Calculated properties

PBEsol predicts that an In-for-Si substitution (In$_{Si}$) in ordered Ge$_{1.5}$Si$_{1.5}$N$_{4}$ (#146) (on 1 of 6 sublattice sites) (remark: doubtful) has a substitutional energy of 4.23 eV.
SevenNet-l3i5+D3(BJ) (machine-learned potential) predicts that a F-for-O substitution (F$_{O}$) (next to 2 Ti) in O6 Pb2 Ti1 Zr1 (#25) (on 1 of 24 sublattice sites) has a substitutional energy of -0.75 eV.
LDA predicts that an Al-for-Sn substitution (Al$_{Sn}$) (next to 6 Se) in S4 Se4 Sn3 Ti1 (#156) (on 1 of 9 sublattice sites) (remark: doubtful: it includes the strain energy of another functional's geometry) has a substitutional energy of -0.88 eV.
PBE gives a Bi-for-Te substitution (Bi$_{Te}$) (site 1 of 3) in ordered CdSe$_{0.25}$Te$_{0.75}$ (#156) (on 1 of 12 sublattice sites) a substitutional energy of 1.75 eV.
r2SCAN gives a Sb-for-Si substitution (Sb$_{Si}$) (next to 3 Ge and 1 Si) in ordered Ge$_{0.4}$Si$_{0.6}$ (#2) (on 1 of 18 sublattice sites) (remark: doubtful: it includes the strain energy of another functional's geometry) a substitutional energy of 1.10 eV.
PET-OMAD-S (machine-learned potential) predicts that a Pt-for-Cu substitution (Pt$_{Cu}$) (6-fold site) in cubic LuCu$_{5}$ (on 1 of 20 sublattice sites) has a substitutional energy of -1.20 eV.
PW91 predicts that a Ge-for-Sb substitution (Ge$_{Sb}$) (site 4 of 4) in ordered Ba$_{0.5}$Ca$_{0.5}$Sb$_{2}$ (#6) (on 1 of 16 sublattice sites) (remark: doubtful: it includes the strain energy of another functional's geometry) has a substitutional energy of 0.19 eV.
PET-OMAD-S+D3(BJ) (machine-learned potential) predicts that a Ge-for-Bi substitution (Ge$_{Bi}$) (next to 2 Se and 4 Te) in Bi2 Sb4 Se2 Te7 (#1) (on 1 of 4 sublattice sites) has a substitutional energy of 0.28 eV.
vdW-DF-cx predicts that a Cr-for-Sn substitution (Cr$_{Sn}$) in Se4 Sn1 Ti1 (#156) (on 1 of 4 sublattice sites) (remark: doubtful: it includes the strain energy of another functional's geometry) has a substitutional energy of -0.15 eV.
PET-OMat-S (machine-learned potential) gives P substituting for Te (site 1 of 2) in Cu4SeTe3 (P-6m2) (1 in 12) a substitutional energy of 0.33 eV.
PBE gives a Cl-for-O substitution (Cl$_{O}$) (next to 1 Al and 2 Ga) in Al1 Ga1 O3 (#8) (on 1 of 18 sublattice sites) a substitutional energy of 5.50 eV.
LDA gives a Li-for-Ge substitution (Li$_{Ge}$) in Bi2 Ge1 Se4 (#160) (on 1 of 4 sublattice sites) (remark: doubtful: it includes the strain energy of another functional's geometry) a substitutional energy of -1.12 eV.
LDA predicts that a Te-for-S substitution (Te$_{S}$) in galena (PbS) (#225) (on 1 of 16 sublattice sites) (remark: doubtful: it includes the strain energy of another functional's geometry) has a substitutional energy of 0.94 eV.
PBE predicts that a Be-for-Ga substitution (Be$_{Ga}$) in As1 Ga1 (on 1 of 16 sublattice sites) (remark: doubtful) has a substitutional energy of 0.62 eV.
revPBE predicts that a Se-for-Bi substitution (Se$_{Bi}$) (next to 2 La, 7 Li and 1 Y) in Bi4 La1 Li6 Y1 (#10) (on 1 of 8 sublattice sites) (remark: doubtful: it includes the strain energy of another functional's geometry) has a substitutional energy of -1.27 eV.
PBEsol gives a H-for-O substitution (H$_{O}$) in ilmenite LiNbO$_{3}$ (on 1 of 24 sublattice sites) a substitutional energy of 4.74 eV.